zinc telluride, Br_Te center | r2SCAN+rVV10 | nearest-neighbor Br-Zn distance (charge state -1): 2.51 angstrom | magnitude of the Br displacement from its lattice site for defect charge -1: 0.78 angstrom